{"compound": "Ti2BiAlO6 (titanium bismuth aluminum oxide)", "space_group": "P4/mmm, No. 123", "system": "external pressure of 7.5 GPa", "method": "r2SCAN meta-GGA", "density of states within about 0.2 eV of the Fermi level [states/eV per atom]": 0.068}
{"compound": "TiWN2 (titanium tungsten nitride)", "space_group": "R-3m, No. 166", "system": "external pressure of 6 GPa", "method": "DFT (PBEsol)", "volume [Å³/atom]": 9.5}
{"compound": "In4Al2B2Sb3As5", "space_group": "Amm2, No. 38", "method": "HSE06 hybrid DFT", "theoretical smallest direct gap [eV]": 0.477}
{"compound": "TaVO5 (tantalum vanadium oxide)", "space_group": "Pnma, No. 62", "system": "ε_biax = -3.6% in the (001) plane", "method": "DFT (PBEsol)", "theoretical band gap [eV]": 2.10}
{"compound": "ordered PtNiGe0.5Si1.5", "space_group": "Pm, No. 6", "method": "DFT (PBE)", "density of states within about 0.2 eV of the Fermi level [states/eV per atom]": 0.264}
{"compound": "ordered W0.75Mo0.25", "space_group": "Pm-3n, No. 223", "method": "DFT (PBEsol)", "density of states within about 0.2 eV of the Fermi level [states/eV per atom]": 0.344}
{"compound": "ordered ZnS0.2Se0.6Te0.2", "space_group": "Imm2, No. 44", "system": "ε_biax = -1.6% in the (001) plane", "method": "PET-OMAD-S (machine-learned potential)", "volume [Å³/atom]": 22.5}
{"compound": "diamond cubic Si", "method": "GFN1-xTB (tight binding)", "theoretical band gap [eV]": 0.59, "observed": "band gap = 1.12 eV (diamond structure)"}